First-principles data

GaFe2Bi3O9 (space group Cc); r2SCAN+U; theoretical density: 8.49 g/cm³; E_hull (compound itself excluded from the hull): 21 meV per atom
BiCs (space group P2_1/c); r2SCAN+rVV10; volume per atom: 48.2 Å^3/atom
HfRb2O3 (space group Cmcm); r2SCAN0; formation energy: -2.70 eV atom⁻¹
Al2BeSiN4 (space group I-42m), (102) facet; r2SCAN; γ_surf: 2.59 J/m²
WVCrO6 (space group P4_2nm); Meep, on r2SCAN+U with the gap of HSE06; polarization extinction ratio (PER) of the wire grid at 193 nm: 39.7 dB; WGP transmittance at 193 nm: 27 %
Bi3Pb (space group R3m), NM calculation; r2SCAN+rVV10; theoretical density: 10.18 g/cm³; cohesive energy per atom: 2.64 eV atom⁻¹; DOS at EF: 0.592 per eV per atom
cadmium diarsenide (CdAs2) (space group Aea2), temperature: 300, bands: hse06, doping: 20; Boltzmann transport at a constant relaxation time (r2SCAN's bands fitted to HSE06's, with spin-orbit coupling); thermopower at room temperature for electron doping of 10²⁰ cm⁻³ within the constant scattering time approximation: -93 μV/K; electron conductivity effective mass m*c (n = 10²⁰ cm⁻³, T = 300 K): 0.32 m_0; complexity factor (n-type, 10²⁰ carriers/cm³, 300 K): 3.3; doping-optimized n-type power factor at room temperature for a 10 fs scattering time: 6.7 μW/(cm K²); (S²σ)_max for electron doping along the highest-PF axis (CRTA, τ = 10 fs, T = 300 K): 11.1 μW/(cm K²); ratio of the maximum n-type power factor along the best axis to the worst-axis power factor at the same carrier concentration and 300 K: 3.4
BiGa4Sb3 (space group I-42m), (110) facet; r2SCAN; γ_surf: 0.52 J/m²